Calculated properties

formula  symmetry  case  method  result
Ag₅LiBr₈  I4̄  -  r2SCAN+rVV10  wavelength of the reflectance dip 650 nm; reflectance R(λ_dip) 4 %
Na3GaCr2S6  C2/m  -  r2SCAN meta-GGA  shortest Cr–S bond length 2.44 angstrom; shortest Ga–S bond length 2.47 angstrom; shortest Na–S bond length 2.81 angstrom
Al₃Ru₄Si  R3̄m  -  r2SCAN meta-GGA  intraband plasma frequency 6.56 eV; root-mean-square Fermi velocity 5.67 ×10⁵ m/s; figure of merit ρ0λ 7.46 ×10⁻¹⁶ Ω m²; min. plasma freq. 6.06 eV; max. plasma freq. 6.80 eV; resistivity–mean free path product along the best axis 7.10 ×10⁻¹⁶ Ω m²
RuW₂B₂  Immm  -  r2SCAN meta-GGA  average volume per atom 11.1 Å³ per atom
ZrCuKS₃  Cmcm  -  r2SCAN meta-GGA  principal EFG component Vzz at the K site -0.96 ×10²¹ V/m²; EFG asymmetry parameter η at the K site 0.98; magnitude of the K quadrupole coupling constant 1.40 MHz; highest nuclear quadrupole resonance frequency of potassium 0.805 MHz; principal EFG component Vzz at the Cu site 0.70 ×10²¹ V/m²; EFG asymmetry parameter η at the Cu site 0.20
MgRaS₂  Pmmn  -  r2SCAN+rVV10 shifted to the HSE06 gap  long-wavelength refractive index 2.14; electronic part of the relative permittivity (εel) 4.58; 589 nm refractive index 2.22; long-wavelength birefringence 0.027; double refraction for 589 nm light 0.034; Abbe number Vd 21
NbKCs₂Te₄  I4̄2m  -  r2SCAN+rVV10 shifted to the HSE06 gap  long-wavelength refractive index 2.38; electronic part of the relative permittivity (εel) 5.64; 589 nm refractive index 2.92; long-wavelength birefringence 0.019; double refraction for 589 nm light 0.068; photon energy hν at the 1 per micron onset of direct absorption 1.83 eV
RbSrB₃H₁₂  Pna2₁  -  r2SCAN+SOC  spin splitting of the valence band 0.00 meV; CB spin splitting 0.00 meV
GdZnIn  P63/mmc  -  r2SCAN meta-GGA  spectral reflectance R(λ) at 450 nm 46 %; spectral reflectance R(λ) at 550 nm 49 %; spectral reflectance R(λ) at 633 nm 52 %; spectral reflectance R(λ) at 650 nm 53 %
Ta₃O₇F  Cmmm  -  r2SCAN meta-GGA  calculated volume deformation potential of the minimum direct band gap 0.45 eV; K 241 GPa
Ti12NbSn3  Pmmm  119Sn Mössbauer spectrum  r2SCAN meta-GGA  average Mössbauer isomer shift (IS) referenced to CaSnO₃ or SnO₂ 1.52 mm/s
Mo₂Ti₂C₃  C2/m  -  r2SCAN meta-GGA  second-order elastic constant C11 411 GPa; second-order elastic constant C12 144 GPa; second-order elastic constant C13 165 GPa; second-order elastic constant C22 466 GPa; second-order elastic constant C23 104 GPa; second-order elastic constant C33 393 GPa
PtNiMg₂  I4/mmm  -  r2SCAN meta-GGA  principal EFG component Vzz at the Mg site -0.45 ×10²¹ V/m²; EFG asymmetry parameter η at the Mg site 0.00; magnitude of the Mg quadrupole coupling constant 2.15 MHz; highest nuclear quadrupole resonance frequency of magnesium 0.645 MHz; principal EFG component Vzz at the Ni site 0.80 ×10²¹ V/m²; EFG asymmetry parameter η at the Ni site 0.00
cesium tetratellurite  I4̄2d  -  r2SCAN meta-GGA  calculated smallest direct gap 3.06 eV; calculated band gap in the presence of spin-orbit coupling 3.01 eV
AuTi₂ZrC  P4/mmm  -  r2SCAN meta-GGA  mean Zr Bader volume 13.2 Å^3; mean Ti Bader volume 10.6 Å^3; mean Au Bader volume 30.6 Å^3; mean C Bader volume 13.7 Å^3
Rh₂Ce₃Ge₂  Pbcm  -  r2SCAN meta-GGA  mean Ce Bader volume 21.6 Å^3; mean Rh Bader volume 21.2 Å^3; mean Ge Bader volume 23.1 Å^3